{"compound": "mullite-type Al4Bi2O9", "system": "N replacing O, 4g (0.14, 0.07, 0)", "method": "r²SCAN with HSE06 band edges", "remark": "further charges may be stable", "ZPL of the conduction-band-to-defect transition (initial charge state 0) [eV]": 2.38, "reorganization energy for electron capture by the q = 0 defect [eV]": 0.99, "average phonon energy for electron capture in charge state 0 [meV]": 61, "Huang–Rhys factor (lower bound) for electron capture in the 0 charge state": 16.4, "classical energy barrier to non-radiative electron capture by the defect in charge state 0 [eV]": 0.48, "free-to-bound emission peak (radiative electron capture, initial q = 0) [eV]": 1.38}